Computed values

1. (101) Ti$_{4}$NiBi$_{2}$ surface in #140, thickness t = 10.8 Å: DFT-PBEsol vacuum work function 3.8 eV
2. Y3Ru2Au in P4/mmm, (110) surface, 9.6 Å film: DFT (r2SCAN) surface energy σ 1.5 J/m^2
3. Fe3Pd2Pt2Ni2 in Cm: DFT-PBEsol E$_{f}$ -0.1 eV per atom
4. B20 nickel monosilicide in #198, $\mathrm{Cu_{Ni}}$ center, 1 out of 16: rMS-RPBEl (remark: doubtful: the average over energy may be far from the value at the Fermi level itself, and can even change the other way) electronic DOS in a window of about ±0.4 eV centered on the Fermi energy 0.370 states/eV per atom
5. SrZnGa in #44, neutral $\mathrm{Ar_{i}}$ center, 24-atom supercell: hybrid DFT (HSE06) electronic DOS in a window of about ±0.4 eV centered on the Fermi energy 0.300 states/eV per atom
6. Hf$_{2}$FeIr$_{2}$CoGa$_{2}$ in #115: DFT-PBEsol (remark: doubtful) electronic DOS in a window of about ±0.4 eV centered on the Fermi energy 0.427 states/eV per atom, spin polarization ratio near the Fermi energy 2.25 %
7. S2Se2VW in P1, v_Se^{×} center (site 2 of 4), 24-atom simulation cell, with respect to the elemental phases: DFT (LDA) (remark: doubtful: it includes the strain energy of another functional's geometry) formation enthalpy 2.8 eV
8. (100) Y$_{2}$RhSn surface in #11, thickness t = 17.4 Å: HISS electronic DOS in a window of about ±0.2 eV centered on the Fermi energy 0.495 states/eV per atom
9. Cu$_{2}$SnTe$_{3}$ in #8, $\mathrm{Mg_{Sn}}$ center, 1 out of 5: DFT (r2SCAN) unit-cell parameter a 7.476 angstrom, lattice constant b 12.98 angstrom, unit-cell parameter c 4.297 angstrom, mean dopant–neighbour distance over the 4 closest atoms 2.777 angstrom, change in average atomic volume -1.013 %
10. ordered W$_{0.5}$Mo$_{0.5}$S$_{0.25}$Te$_{1.75}$ in #156, neutral $\mathrm{V_{Te}}$ center (site 6 of 7), 36-atom supercell: DFT (r2SCAN) total spin moment m$_{s}$ of the cell 2.019 μ_B, maximum spin magnetic moment on a single atom 0.648 μ_B
11. Ti$_{4}$N$_{2}$AsSb in #187: hybrid DFT (HSE06) electronic DOS in a window of about ±0.4 eV centered on the Fermi energy 0.355 states/eV per atom
12. CoFe in #187, $\mathrm{Mn_{Fe}}$ center, 1 out of 18: DFT (r2SCAN) substitution energy E$_{sub}$ 0.2 eV
13. InPd2Ce in P63/mmc, No. 194: hybrid DFT (HSE06) theoretical band gap 0.0 eV; vs measured: band gap 0 eV (a metal, no gap)
14. VPt$_{9}$Pd$_{2}$ in #123, $\mathrm{Cr_{V}}$ center, 1 out of 4: SevenNet-0 (machine-learned potential) substitution energy E$_{sub}$ 0.7 eV
15. Pt$_{2}$NiAgCu$_{8}$ in #10, neutral $\mathrm{V_{Cu}}$ center (site 3 of 5), 24-atom supercell: r2SCAN+SOC electronic DOS in a window of about ±0.4 eV centered on the Fermi energy 0.594 states/eV per atom
16. HfCrCo in #38, $\mathrm{Mn_{Co}}$ center (next to 2 Co, 4 Cr and 6 Hf), 1 out of 12: r2SCAN-L (remark: doubtful: it includes the strain energy of another functional's geometry) substitution energy E$_{sub}$ 0.1 eV